Computed values

Task: estimate the LDA result for AlB₃Sb₃As (space group Pm).
Answer: calculated band gap 0.00 eV

Task: estimate the HISS result for NaBaAgHfSe₄ (space group I-4).
Answer: calculated smallest direct gap 2.870 eV and hole mass (harmonic mean over directions) 0.651 m_e